Computed values

Q: What does r²SCAN+rVV10 give for an isolated slab with 12 metal-atom layers built from bulk P42/nmc HfO2 in the (112) orientation (orientation given in the axes of a 3.6 × 3.6 × 5.2 Å cell, both faces clean, constrained to its original symmetry) (remark: not checked against measurements; keeps its phase only while its symmetry is held)?
A: The longitudinal surface stress along the 5.04 Å edge of the surface cell (negative if compressive) is -3.58 N/m, the surface stress in the in-plane direction orthogonal to the 5.04 Å edge of the surface cell (positive values tensile) is 3.92 N/m and the absolute shear surface stress along the 5.04 Å lattice vector is 0.02 N/m.